{"formula": "H_i in amorphous InGaZnO4", "case": "168-atom model no. 7, EF = E_CBM, chemical potential from ½H2", "xc": "HSE06", "remark": "a learned potential made the glass; not checked against measurements", "formation energy E^f[X^q] of the lowest-energy site, q = +1 [eV]": -1.03, "formation energy E_f at the most favorable site for charge -1, with the -1 state restricted to the hydride [eV]": 0.67}
{"formula": "an O vacancy in amorphous In-Ga-Zn oxide (In:Ga:Zn = 1:1:2)", "case": "162-atom sample no. 4, Fermi level at the conduction band minimum, against ½O2", "xc": "HISS", "remark": "a learned potential made the glass; not checked against measurements", "formation energy E^f[X^q] of the lowest-energy site, q = +2 [eV]": 3.56, "formation energy E^f[X^q] of the lowest-energy site, q = 0 [eV]": 2.72}
{"formula": "oxygen vacancy in amorphous In–Ga–Zn–O (In:Ga:Zn = 1:3:2)", "case": "mean across samples, EF at CBM, reservoir ½O2", "xc": "HSE06", "remark": "a learned potential made the glass; not checked against measurements", "formation energy E^f[X^q] of the lowest-energy site, q = +2 [eV]": 2.78, "formation energy E^f[X^q] of the lowest-energy site, q = 0 [eV]": 2.55}